DFT results

| formula | space group | functional | remark | second-harmonic generation coefficient d33 [pm/V] | second-harmonic generation coefficient d31 [pm/V] |
|---|---|---|---|---|---|
| Ba4SbAsO | I4mm | r2SCAN | signs depend on the cell's orientation | 38.0 | -17.2 |